First-principles data

Within hybrid DFT (HSE06), Re on Si's site in beta-Si3N4 (space group P63/m) (charge 0, spin 1/2, about Cs symmetry, nucleus: Si with 4 N at 1.72 to 1.74 Å, 3.31 Å from the atom with the most spin, mean of 2 alike) (remark: the isotropic part lacks core polarization) is found to have a principal ²⁹Si hyperfine value (smallest in size) of -27.8 MHz, a principal ²⁹Si hyperfine value (middle in size) of -28.0 MHz and a principal ²⁹Si hyperfine value (largest in size) of -33.6 MHz.
The gallium–zirconium complex (GaSi–ZrSi) in quartz (silica) (space group P3$_2$21, #154) (charge 0, spin 1/2, about C1 symmetry, nucleus: Si with 4 O at 1.60 to 1.62 Å, 4.84 Å from the atom with the most spin) was studied in hybrid DFT (HSE06) (remark: HSE06, which gave the structure, may spread the hole too far; the isotropic part lacks core polarization), where its principal ²⁹Si hyperfine value (smallest in size) equals 0.36 MHz, its principal ²⁹Si hyperfine value (middle in size) equals 0.72 MHz and its principal ²⁹Si hyperfine value (largest in size) equals 0.79 MHz.
Within hybrid DFT (HSE06), Si on C's site next to interstitial C in 4H-SiC (space group P63mc) (4H polytype, charge +1, spin 1/2, on the quasi-cubic site of C, about Cs symmetry, nucleus: Si with 3 C at 1.85 to 1.87 Å and 1 Si at 2.18 Å, 2.93 Å from the atom with the most spin, mean of 2 alike) (remark: this charge is never the stable one; the isotropic part lacks core polarization) is found to have a principal ²⁹Si hyperfine value (smallest in size) of -49.7 MHz, a principal ²⁹Si hyperfine value (middle in size) of -50.6 MHz and a principal ²⁹Si hyperfine value (largest in size) of -68.5 MHz.
Within hybrid DFT (HSE06), Au on Si's site next to Bi on Si's site in diamond cubic Si (space group Fd-3m) (charge -1, spin 1/2, about C1 symmetry, nucleus: Si with 4 Si at 2.36 to 2.37 Å, 3.81 Å from the atom with the most spin, mean of 2 alike) (remark: the isotropic part lacks core polarization) is found to have a principal ²⁹Si hyperfine value (smallest in size) of -22.7 MHz, a principal ²⁹Si hyperfine value (middle in size) of -23.5 MHz and a principal ²⁹Si hyperfine value (largest in size) of -34.8 MHz.
Manganese replacing silicon (MnSi) in zinc-blende Si$_{0.5}$Ge$_{0.5}$ (space group F-43m, #216) (an ordered alloy, charge +1, spin 1, about Td symmetry, nucleus: Si with 4 Ge at 2.40 Å, 7.86 Å from the atom with the most spin, mean of 12 alike) was studied in hybrid DFT (HSE06) (remark: may be spin-contaminated; the isotropic part lacks core polarization), where its principal ²⁹Si hyperfine value (smallest in size) equals -0.02 MHz, its principal ²⁹Si hyperfine value (middle in size) equals -0.15 MHz and its principal ²⁹Si hyperfine value (largest in size) equals 2.67 MHz.